First-principles data

Strontium incorporated on the yttrium sublattice (Sr_Y) (next to 6 Ag and 4 Au) in Y₂AuAg₃ (P4mm) (on 1 of 8 sublattice sites) was studied in DFT (PBEsol), where its substitutional energy equals 1.01 eV.
Within DFT-LDA, a neutral vacant calcium site (Va_Ca) in CaGa₂O₄ (Fd3̄m) (periodic cell with 28 atoms) is found to have a total magnetic moment per cell of 2 μ_B and a largest local spin magnetic moment μ_spin of 0.480 μ_B.